Simulation summary

## W at the Σ7 (0001) twist grain boundary in hcp Ru, substituting for Ru, 0.75 solute atoms per nm²
LAK + Landauer transport results
remark: the same calculation in r2SCAN missed its lab check on pure metals' clean boundaries; may not be converged
specific resistance added to the clean boundary's: 0.015 fΩ m²
specific resistance: 0.648 fΩ m²
mean electron reflection probability: 52.3 %
Landauer conductance per area: 0.8072 ×10¹⁵ S/m²

## fcc Cu Σ5 (310)[001] symmetric tilt grain boundary with B segregant, interstitial site, solute coverage 4.95 atoms/nm²
LAK + Landauer transport results
remark: the same calculation in r2SCAN missed its lab check on pure metals' clean boundaries; may not be converged
specific resistance added to the clean boundary's: 0.236 fΩ m²
specific resistance: 0.393 fΩ m²
mean electron reflection probability: 31.0 %
Landauer conductance per area: 0.7877 ×10¹⁵ S/m²

## Mg-decorated bcc Mo Σ11(332)[1-10] symmetric tilt GB, substitutional (Mo replaced), solute loading 1.07 atoms per nm²
LAK + Landauer transport results
remark: the same calculation in r2SCAN missed its lab check on pure metals' clean boundaries; may not be converged
specific resistance added to the clean boundary's: 0.019 fΩ m²
specific resistance: 0.976 fΩ m²
mean electron reflection probability: 53.0 %
Landauer conductance per area: 0.5435 ×10¹⁵ S/m²

## P at the Σ11 (113) symmetric tilt boundary about [1-10] in fcc Rh, interstitial site, solute coverage 1.19 atoms/nm²
r2SCAN + Landauer transport results
remark: this method missed its lab check on pure metals' clean boundaries; may not be converged
specific resistance added to the clean boundary's: 0.035 fΩ m²
specific resistance: 0.229 fΩ m²
mean electron reflection probability: 35.1 %
Landauer conductance per area: 1.533 ×10¹⁵ S/m²

## S at the Σ3 (111)[1-10] symmetric tilt grain boundary (coherent twin) in fcc Ir, substituting for Ir, 3.12 solute atoms per nm²
r2SCAN + Landauer transport results
remark: this method missed its lab check on pure metals' clean boundaries; may not be converged
specific resistance added to the clean boundary's: 0.302 fΩ m²
specific resistance: 0.400 fΩ m²
mean electron reflection probability: 43.0 %
Landauer conductance per area: 1.075 ×10¹⁵ S/m²

## asymmetric Σ27 35.4° (1 -4 1)/(-11 -4 5) GB in CsCl-type NiAl with Al on Ni sites, minimum-energy configuration among those tested, 1.92 antisite atoms/nm²
LAK + Landauer transport results
remark: the same calculation in r2SCAN missed its lab check on pure metals' clean boundaries; includes any change in the boundary's own structure
specific resistance added to the clean boundary's: -0.028 fΩ m²

## substitutional P on the Al site of the Σ9(221)[1-10] symmetric tilt grain boundary in CsCl-type RuAl, 1.25 at/nm² of solute
PBEsol + Landauer transport results
remark: the same calculation in r2SCAN missed its lab check on pure metals' clean boundaries; may not be converged
specific resistance added to the clean boundary's: -0.004 fΩ m²
specific resistance: 0.815 fΩ m²
mean electron reflection probability: 52.9 %
Landauer conductance per area: 0.6490 ×10¹⁵ S/m²